With transition-state theory with Eckart tunneling on ωB97M-V//ωB97X-D3(BJ), we obtain for the gas-phase ligand exchange NiCp2 + AlCl3 → NiCpCl + AlCpCl2 (remark: not checked against measurements; in ωB97M-V at 300 °C it's limited by the products' separation, so only an upper bound; overstated, as the saddle lies below the reactants) a log10 of the rate constant in cm³ molecule⁻¹ s⁻¹ (100 °C, high-pressure limit) of -16.4, a log10 of the rate constant in cm³ molecule⁻¹ s⁻¹ (200 °C, high-pressure limit) of -14.6, a log10 of the rate constant in cm³ molecule⁻¹ s⁻¹ (300 °C, high-pressure limit) of -13.5 and a log10 of the rate constant in cm³ molecule⁻¹ s⁻¹ (400 °C, high-pressure limit) of -13.0.
With transition-state theory with Eckart tunneling on r²SCAN-D4//ωB97X-D3(BJ), we obtain for the gas-phase abstraction Ir(MeCp)(chd) + NH2 → Ir(cyclo[CH2CHCHCHCHCH])(MeCp) + NH3 (chd: 1,3-cyclohexadiene) (remark: not checked against measurements) a log10 of the rate constant in cm³ molecule⁻¹ s⁻¹ (100 °C, high-pressure limit) of -13.1, a log10 of the rate constant in cm³ molecule⁻¹ s⁻¹ (200 °C, high-pressure limit) of -13.2, a log10 of the rate constant in cm³ molecule⁻¹ s⁻¹ (300 °C, high-pressure limit) of -13.2 and a log10 of the rate constant in cm³ molecule⁻¹ s⁻¹ (400 °C, high-pressure limit) of -13.2.
Calculations on the gas-phase protolysis Pt(MeCp)(CH3)3 + CH3OH → Pt(CH3O)(CH3)3 + MeCpH (MeCpH: 1-methylcyclopentadiene) with transition-state theory with Eckart tunneling on PBE0-D3(BJ)//ωB97X-D3(BJ) (remark: the same calculation in ωB97M-V missed its lab check on rates) yield a log10 of the rate constant in cm³ molecule⁻¹ s⁻¹ (100 °C, high-pressure limit) of -28.5, a log10 of the rate constant in cm³ molecule⁻¹ s⁻¹ (200 °C, high-pressure limit) of -24.4, a log10 of the rate constant in cm³ molecule⁻¹ s⁻¹ (300 °C, high-pressure limit) of -22.5 and a log10 of the rate constant in cm³ molecule⁻¹ s⁻¹ (400 °C, high-pressure limit) of -21.4.
Calculations on the gas-phase oxidative addition of H2 to RhH(CO)3 to form RhH3(CO)3 with transition-state theory with Eckart tunneling on r²SCAN-D4//ωB97X-D3(BJ) (remark: the same calculation in ωB97M-V missed its lab check on rates; a lower saddle may exist; overstated, as the saddle lies below the reactants; may be far slower at low pressure) yield a log10 of the rate constant in cm³ molecule⁻¹ s⁻¹ (100 °C, high-pressure limit) of -11.8, a log10 of the rate constant in cm³ molecule⁻¹ s⁻¹ (200 °C, high-pressure limit) of -11.9, a log10 of the rate constant in cm³ molecule⁻¹ s⁻¹ (300 °C, high-pressure limit) of -11.9 and a log10 of the rate constant in cm³ molecule⁻¹ s⁻¹ (400 °C, high-pressure limit) of -11.9.
Calculations on the gas-phase oxidative addition Rh(acac)(CO) + N2H4 → Rh(acac)(NH2)2(CO) (acac: acetylacetonate) with transition-state theory with Eckart tunneling on r²SCAN-D4//ωB97X-D3(BJ) (remark: the same calculation in ωB97M-V missed its lab check on rates; spin-contaminated; may be far slower at low pressure) yield a log10 of the rate constant in cm³ molecule⁻¹ s⁻¹ (100 °C, high-pressure limit) of -13.8, a log10 of the rate constant in cm³ molecule⁻¹ s⁻¹ (200 °C, high-pressure limit) of -13.9, a log10 of the rate constant in cm³ molecule⁻¹ s⁻¹ (300 °C, high-pressure limit) of -14.0 and a log10 of the rate constant in cm³ molecule⁻¹ s⁻¹ (400 °C, high-pressure limit) of -13.9.
With transition-state theory with Eckart tunneling on PBE0-D3(BJ)//ωB97X-D3(BJ), we obtain for the gas-phase reaction Ru(C2H5)Cp(CO) + HOSiH2OSiH2OH → RuH(OSiH2OSiH2OH)(C2H5)Cp(CO) (second reactant: a molecular model of a pair of neighbouring silanols; surface modeled: silica) (remark: not checked against measurements; a proton relay through the neighboring OH wasn't searched, and can be far lower) a log10 of the rate constant in cm³ molecule⁻¹ s⁻¹ (100 °C, high-pressure limit) of -26.4, a log10 of the rate constant in cm³ molecule⁻¹ s⁻¹ (200 °C, high-pressure limit) of -24.4, a log10 of the rate constant in cm³ molecule⁻¹ s⁻¹ (300 °C, high-pressure limit) of -23.1 and a log10 of the rate constant in cm³ molecule⁻¹ s⁻¹ (400 °C, high-pressure limit) of -22.1.
With transition-state theory with Eckart tunneling on r²SCAN-D4//ωB97X-D3(BJ), we obtain for the gas-phase reaction Hf(CH3O)(MeCp)2(CH3) + C6H5OH → Hf(OC6H5)(CH3O)(MeCp)(CH3) + MeCpH (second reactant: a molecular model of a phenolic hydroxyl; surface modeled: an oxidised carbon mask, or a resist; MeCpH: 1-methylcyclopentadiene) (remark: not checked against measurements; part of the path wasn't followed, so the barrier may be higher) a log10 of the rate constant in cm³ molecule⁻¹ s⁻¹ (100 °C, high-pressure limit) of -20.9, a log10 of the rate constant in cm³ molecule⁻¹ s⁻¹ (200 °C, high-pressure limit) of -20.0, a log10 of the rate constant in cm³ molecule⁻¹ s⁻¹ (300 °C, high-pressure limit) of -19.4 and a log10 of the rate constant in cm³ molecule⁻¹ s⁻¹ (400 °C, high-pressure limit) of -18.9.
Calculations on the gas-phase oxidative-addition reaction [Ir(acac)(CO)2] + HI → [IrH(acac)I(CO)2] (acac: acetylacetonate) with transition-state theory with Eckart tunneling on PW6B95-D3(BJ)//ωB97X-D3(BJ) (remark: the same calculation in ωB97M-V missed its lab check on rates; may be far slower at low pressure) yield a log10 of the rate constant in cm³ molecule⁻¹ s⁻¹ (100 °C, high-pressure limit) of -17.7, a log10 of the rate constant in cm³ molecule⁻¹ s⁻¹ (200 °C, high-pressure limit) of -16.8, a log10 of the rate constant in cm³ molecule⁻¹ s⁻¹ (300 °C, high-pressure limit) of -16.3 and a log10 of the rate constant in cm³ molecule⁻¹ s⁻¹ (400 °C, high-pressure limit) of -15.8.
With transition-state theory with Eckart tunneling on ωB97M-V//ωB97X-D3(BJ), we obtain for the reaction Ga(C2H5)3(g) + SiH4(g) → Ga(C2H5)2(SiH3)(g) + C2H6(g) (remark: not checked against measurements) a log10 of the rate constant in cm³ molecule⁻¹ s⁻¹ (100 °C, high-pressure limit) of -32.1, a log10 of the rate constant in cm³ molecule⁻¹ s⁻¹ (200 °C, high-pressure limit) of -28.2, a log10 of the rate constant in cm³ molecule⁻¹ s⁻¹ (300 °C, high-pressure limit) of -25.5 and a log10 of the rate constant in cm³ molecule⁻¹ s⁻¹ (400 °C, high-pressure limit) of -23.6.
Calculations on the gas-phase reaction Hf(CH3O)(MeCp)2(CH3) + cyclo[NHSiH2NHSiH2] → Hf(NHSiH2NHSiH2OCH3)(MeCp)2(CH3) (second reactant: a molecular model of a silazane ring of two Si; surface modeled: silicon nitride) with transition-state theory with Eckart tunneling on r²SCAN-D4//ωB97X-D3(BJ) (remark: not checked against measurements; a structure keeps a stray imaginary mode; overstated, as the saddle lies below the reactants) yield a log10 of the rate constant in cm³ molecule⁻¹ s⁻¹ (100 °C, high-pressure limit) of -16.4, a log10 of the rate constant in cm³ molecule⁻¹ s⁻¹ (200 °C, high-pressure limit) of -16.5, a log10 of the rate constant in cm³ molecule⁻¹ s⁻¹ (300 °C, high-pressure limit) of -16.5 and a log10 of the rate constant in cm³ molecule⁻¹ s⁻¹ (400 °C, high-pressure limit) of -16.5.
With transition-state theory with Eckart tunneling on CCSD(T)//ωB97X-D3(BJ), we obtain for the gas-phase oxidative addition Ir(MeCp) + CH4 → IrH(MeCp)(CH3) (remark: the same calculation in ωB97M-V missed its lab check on rates; a lower saddle may exist; one step's saddle wasn't found in DFT; needs a change of spin, so may be far slower; overstated, as the saddle lies below the reactants; may be far slower at low pressure; strong spin-orbit coupling is left out; its basis overbinds saddles with such heavy atoms, so the barrier is probably too low) a log10 of the rate constant in cm³ molecule⁻¹ s⁻¹ (100 °C, singlet path, high-pressure limit) of -9.2, a log10 of the rate constant in cm³ molecule⁻¹ s⁻¹ (200 °C, singlet path, high-pressure limit) of -9.2, a log10 of the rate constant in cm³ molecule⁻¹ s⁻¹ (300 °C, singlet path, high-pressure limit) of -9.2 and a log10 of the rate constant in cm³ molecule⁻¹ s⁻¹ (400 °C, singlet path, high-pressure limit) of -9.2.
With transition-state theory with Eckart tunneling on r²SCAN-D4//ωB97X-D3(BJ), we obtain for the gas-phase oxidative addition of SiH2Cl2 to Ni(CO)3 to form Ni(SiH2Cl)Cl(CO)3 (remark: the same calculation in ωB97M-V missed its lab check on rates; may be far slower at low pressure) a log10 of the rate constant in cm³ molecule⁻¹ s⁻¹ (100 °C, high-pressure limit) of -28.3, a log10 of the rate constant in cm³ molecule⁻¹ s⁻¹ (200 °C, high-pressure limit) of -25.5, a log10 of the rate constant in cm³ molecule⁻¹ s⁻¹ (300 °C, high-pressure limit) of -23.6 and a log10 of the rate constant in cm³ molecule⁻¹ s⁻¹ (400 °C, high-pressure limit) of -22.3.
With transition-state theory with Eckart tunneling on PW6B95-D3(BJ)//ωB97X-D3(BJ), we obtain for the gas-phase protolysis WH2Cp2 + HCl → WHCp2Cl + H2 (remark: the same calculation in ωB97M-V missed its lab check on rates) a log10 of the rate constant in cm³ molecule⁻¹ s⁻¹ (100 °C, high-pressure limit) of -27.9, a log10 of the rate constant in cm³ molecule⁻¹ s⁻¹ (200 °C, high-pressure limit) of -24.6, a log10 of the rate constant in cm³ molecule⁻¹ s⁻¹ (300 °C, high-pressure limit) of -22.5 and a log10 of the rate constant in cm³ molecule⁻¹ s⁻¹ (400 °C, high-pressure limit) of -20.9.
With transition-state theory with Eckart tunneling on r²SCAN-D4//ωB97X-D3(BJ), we obtain for the gas-phase ligand exchange Al(CH3CH(CH3)O)(CH3)2 + SiH3N(CH3)2 → Al(CH3CH(CH3)O)(N(CH3)2)(CH3) + SiH3CH3 (remark: not checked against measurements) a log10 of the rate constant in cm³ molecule⁻¹ s⁻¹ (100 °C, high-pressure limit) of -19.1, a log10 of the rate constant in cm³ molecule⁻¹ s⁻¹ (200 °C, high-pressure limit) of -18.8, a log10 of the rate constant in cm³ molecule⁻¹ s⁻¹ (300 °C, high-pressure limit) of -18.6 and a log10 of the rate constant in cm³ molecule⁻¹ s⁻¹ (400 °C, high-pressure limit) of -18.4.
With transition-state theory with Eckart tunneling on ωB97M-V//ωB97X-D3(BJ), we obtain for the gas-phase reaction Mo(CO)5 + Si(OH)(NH2)3 → MoH(OSi(NH2)3)(CO)5 (second reactant: a molecular model of a silanol on nitride; surface modeled: silicon nitride) (remark: not checked against measurements; the pair has a much lower bound form, so the molecule may stay on the site instead) a log10 of the rate constant in cm³ molecule⁻¹ s⁻¹ (100 °C, high-pressure limit) of -26.1, a log10 of the rate constant in cm³ molecule⁻¹ s⁻¹ (200 °C, high-pressure limit) of -23.9, a log10 of the rate constant in cm³ molecule⁻¹ s⁻¹ (300 °C, high-pressure limit) of -22.4 and a log10 of the rate constant in cm³ molecule⁻¹ s⁻¹ (400 °C, high-pressure limit) of -21.4.
With transition-state theory with Eckart tunneling on r²SCAN-D4//ωB97X-D3(BJ), we obtain for the exchange reaction Pt(CH3)2(CO)2(g) + BH3(g) → PtH(CH3)(CO)2(g) + BH2CH3(g) (remark: not checked against measurements; overstated, as the saddle lies below the reactants) a log10 of the rate constant in cm³ molecule⁻¹ s⁻¹ (100 °C, high-pressure limit) of -13.9, a log10 of the rate constant in cm³ molecule⁻¹ s⁻¹ (200 °C, high-pressure limit) of -13.8, a log10 of the rate constant in cm³ molecule⁻¹ s⁻¹ (300 °C, high-pressure limit) of -13.7 and a log10 of the rate constant in cm³ molecule⁻¹ s⁻¹ (400 °C, high-pressure limit) of -13.7.
With transition-state theory with Eckart tunneling on PW6B95-D3(BJ)//ωB97X-D3(BJ), we obtain for the protonolysis reaction WOF4(g) + HI(g) → WOF3I(g) + HF(g) (remark: the same calculation in ωB97M-V missed its lab check on rates) a log10 of the rate constant in cm³ molecule⁻¹ s⁻¹ (100 °C, high-pressure limit) of -21.9, a log10 of the rate constant in cm³ molecule⁻¹ s⁻¹ (200 °C, high-pressure limit) of -20.0, a log10 of the rate constant in cm³ molecule⁻¹ s⁻¹ (300 °C, high-pressure limit) of -18.8 and a log10 of the rate constant in cm³ molecule⁻¹ s⁻¹ (400 °C, high-pressure limit) of -17.9.
With transition-state theory with Eckart tunneling on PBE0-D3(BJ)//ωB97X-D3(BJ), we obtain for the gas-phase abstraction Ru(dmbd)(CO)3 + H → Ru(CH3C(CH2)C(CH2)CH2)(CO)3 + H2 (dmbd: 2,3-dimethylbutadiene) (remark: not checked against measurements) a log10 of the rate constant in cm³ molecule⁻¹ s⁻¹ (100 °C, high-pressure limit) of -13.5, a log10 of the rate constant in cm³ molecule⁻¹ s⁻¹ (200 °C, high-pressure limit) of -13.0, a log10 of the rate constant in cm³ molecule⁻¹ s⁻¹ (300 °C, high-pressure limit) of -12.6 and a log10 of the rate constant in cm³ molecule⁻¹ s⁻¹ (400 °C, high-pressure limit) of -12.3.
With transition-state theory with Eckart tunneling on PW6B95-D3(BJ)//ωB97X-D3(BJ), we obtain for the gas-phase reaction between RhCl(CO)2 and SiH3 yielding Rh(CO)2 and SiH3Cl by abstraction (remark: not checked against measurements; in ωB97M-V at 300 °C it's limited by collisions, so only an upper bound; overstated, as the saddle lies below the reactants) a log10 of the rate constant in cm³ molecule⁻¹ s⁻¹ (100 °C, high-pressure limit) of -9.4, a log10 of the rate constant in cm³ molecule⁻¹ s⁻¹ (200 °C, high-pressure limit) of -9.3, a log10 of the rate constant in cm³ molecule⁻¹ s⁻¹ (300 °C, high-pressure limit) of -9.3 and a log10 of the rate constant in cm³ molecule⁻¹ s⁻¹ (400 °C, high-pressure limit) of -9.2.
With transition-state theory with Eckart tunneling on PW6B95-D3(BJ)//ωB97X-D3(BJ), we obtain for the gas-phase reaction HfCpCl3 + SiH(OSiH3)3 → HfHCpCl2 + SiCl(OSiH3)3 (second reactant: a molecular model of a hydride; surface modeled: silica) (remark: not checked against measurements; another of the model's groups binds in the highest saddle, which may lie too low) a log10 of the rate constant in cm³ molecule⁻¹ s⁻¹ (100 °C, high-pressure limit) of -25.9, a log10 of the rate constant in cm³ molecule⁻¹ s⁻¹ (200 °C, high-pressure limit) of -24.2, a log10 of the rate constant in cm³ molecule⁻¹ s⁻¹ (300 °C, high-pressure limit) of -23.0 and a log10 of the rate constant in cm³ molecule⁻¹ s⁻¹ (400 °C, high-pressure limit) of -22.1.
Calculations on the gas-phase ligand exchange Al(CH3)2Cl + Si2H6 → AlH(CH3)2 + SiH3SiH2Cl with transition-state theory with Eckart tunneling on r²SCAN-D4//ωB97X-D3(BJ) (remark: not checked against measurements) yield a log10 of the rate constant in cm³ molecule⁻¹ s⁻¹ (100 °C, high-pressure limit) of -24.9, a log10 of the rate constant in cm³ molecule⁻¹ s⁻¹ (200 °C, high-pressure limit) of -22.7, a log10 of the rate constant in cm³ molecule⁻¹ s⁻¹ (300 °C, high-pressure limit) of -21.2 and a log10 of the rate constant in cm³ molecule⁻¹ s⁻¹ (400 °C, high-pressure limit) of -20.2.
With transition-state theory with Eckart tunneling on PW6B95-D3(BJ)//ωB97X-D3(BJ), we obtain for the protonolysis reaction Pt(CH3)2(CO)2(g) + HCl(g) → Pt(CH3)Cl(CO)2(g) + CH4(g) (remark: the same calculation in ωB97M-V missed its lab check on rates) a log10 of the rate constant in cm³ molecule⁻¹ s⁻¹ (100 °C, high-pressure limit) of -25.3, a log10 of the rate constant in cm³ molecule⁻¹ s⁻¹ (200 °C, high-pressure limit) of -22.8, a log10 of the rate constant in cm³ molecule⁻¹ s⁻¹ (300 °C, high-pressure limit) of -21.1 and a log10 of the rate constant in cm³ molecule⁻¹ s⁻¹ (400 °C, high-pressure limit) of -19.9.
With transition-state theory with Eckart tunneling on r²SCAN-D4//ωB97X-D3(BJ), we obtain for the gas-phase reaction HfCpCl3 + cyclo[OSiH2OSiH2] → Hf(OSiH2OSiH2(cyclo[CHCHCHCHCH]))Cl3 (second reactant: a molecular model of a siloxane ring of two Si; surface modeled: silica) (remark: not checked against measurements) a log10 of the rate constant in cm³ molecule⁻¹ s⁻¹ (100 °C, high-pressure limit) of -23.8, a log10 of the rate constant in cm³ molecule⁻¹ s⁻¹ (200 °C, high-pressure limit) of -22.0, a log10 of the rate constant in cm³ molecule⁻¹ s⁻¹ (300 °C, high-pressure limit) of -20.8 and a log10 of the rate constant in cm³ molecule⁻¹ s⁻¹ (400 °C, high-pressure limit) of -20.0.
Calculations on the gas-phase reaction SiCl(CH3)3 + Si(NH2)4 → Si(CH3)3(NHSi(NH2)3) + HCl (second reactant: a molecular model of an amino group; surface modeled: silicon nitride) with transition-state theory with Eckart tunneling on ωB97M-V//ωB97X-D3(BJ) (remark: not checked against measurements) yield a log10 of the rate constant in cm³ molecule⁻¹ s⁻¹ (100 °C, high-pressure limit) of -25.7, a log10 of the rate constant in cm³ molecule⁻¹ s⁻¹ (200 °C, high-pressure limit) of -23.6, a log10 of the rate constant in cm³ molecule⁻¹ s⁻¹ (300 °C, high-pressure limit) of -22.1 and a log10 of the rate constant in cm³ molecule⁻¹ s⁻¹ (400 °C, high-pressure limit) of -21.1.